reaction Ru(EtCp)(dmpd)* → Ru(dmpd)* + (EtCp)* on Ru(0001) precovered with 1.3 (EtCp) per nm², 1.59 nm² cell, dmpd: 2,4-dimethylpentadienyl
functional: RPBE//rev-vdW-DF2
remark: any barrier to entering the layer is left out; DFT didn't follow the whole path; the saddle is mainly another motion than the bond's breaking
apparent activation barrier, referenced to the gas-phase reactant: 2.53 eV

elementary step HCl* → Cl* + H* on C/Mo(110) (C precoverage 5.3 nm⁻²), A = 1.12 nm²
functional: RPBE//rev-vdW-DF2
remark: the layer has a lower arrangement that the search missed; any barrier to entering the layer is left out; the saddle is mainly another motion than the bond's breaking
apparent activation barrier, referenced to the gas-phase reactant: 0.09 eV

dissociation of adsorbed Rh(CH2CHCH2)3 into adsorbed Rh(CH2CHCH2)2(CH2CHCH) and H on O-precovered Rh(111) (5.1 O atoms per nm²), A = 1.57 nm²
functional: optB88-vdW//rev-vdW-DF2
remark: the same calculation in rev-vdW-DF2 missed its lab check on clean surfaces' barriers; any barrier to entering the layer is left out
apparent activation barrier, referenced to the gas-phase reactant: -0.53 eV

the reaction HCl* → Cl* + H* on Si-terminated tetragonal MoSi2(112) precovered with 8.1 Cl per nm², 1.24 nm² cell
functional: optB88-vdW//rev-vdW-DF2
remark: the same calculation in rev-vdW-DF2 missed its lab check on clean surfaces' barriers; the layer has a lower arrangement that the search missed; the surface itself rearranges; counts from the reactant's rearranged layer; the top may be too high, as its layer is in a higher form than the reactant's; may include a further rebuilding of the surface
apparent activation barrier, referenced to the gas-phase reactant: 0.78 eV
difference in gas-referenced transition-state energy between the covered and clean surfaces (covered − clean): 0.83 eV